DFT results

RhOF (Pmn2₁) by r2SCAN meta-GGA => volumetric mass density 6.86 g/cc, energy above the lowest-energy combination of other phases 14 meV atom⁻¹, cohesive energy of the solid 4.34 eV/atom